Computed values

With r2SCAN0, we obtain for Hf3ZrIr4As4 (P-43m) a ΔE<sub>mix</sub> vs. F-43m ZrIrAs and F-43m HfIrAs of -0.727 meV/atom.